First-principles data

## La9In3C2 [P-3m1], neutral interstitial nitrogen atom, 28-atom supercell, referenced to the pure elements
r²SCAN results
defect formation energy: -3.4 eV

## Sc6O5 [C2/m], neutral oxygen vacancy (site 2 of 3), O-rich environment, 33 atoms per supercell
GGA-PBEsol results
defect formation energy: 6.2 eV

## LiCa2RuO6 [P21/c], neutral ruthenium antisite on the lithium site, 40-atom supercell, referenced to the pure elements
r²SCAN+rVV10 results
defect formation energy: -1.8 eV

## UAsSb [P4/nmm], neutral antimony vacancy, 24-atom supercell, referenced to the pure elements
GGA-PBEsol results
defect formation energy: 1.2 eV

## PdGeSe4, neutral selenium vacancy (next to 2 Ge and 1 Pd) in a sheet, 36-atom supercell, referenced to the pure elements
GGA-PBEsol results
defect formation energy: 0.7 eV

## Nb3CrAl2C2 [P3m1], neutral Al-on-Nb antisite (site 3 of 3), 32-atom cell, from the pure elements
optB88-vdW results
remark: doubtful: it includes the strain energy of another functional's geometry
defect formation energy: 1.4 eV

## SrZn2F6 [P-31m], neutral zinc vacancy, 27-atom supercell, referenced to the pure elements
r²SCAN results
defect formation energy: 8.8 eV

## LaZn5Ga7 [C2], neutral La-on-Ga antisite (next to 7 Ga, 1 La and 6 Zn), 26-atom cell, from the pure elements
r²SCAN results
defect formation energy: -0.3 eV